DFT results

## hexagonal lanthanum(III) oxide, Hᵢ–N(O) center, charge -1, spin 1/2, on the O site with 6 La at a mean 2.73 Å, about C3v symmetry, nucleus: La with 7 O at 2.36 to 2.82 Å, 4.23 Å from the atom with the most spin, mean of 3 alike
HSE06 results
remark: hardly checked against measurements for such a metal; this charge is never the stable one; the orbital term is left out, and may be large; the isotropic part lacks core polarization
principal ¹³⁹La hyperfine value (smallest in size): -5.43 MHz
principal ¹³⁹La hyperfine value (middle in size): -11.2 MHz
principal ¹³⁹La hyperfine value (largest in size): -12.4 MHz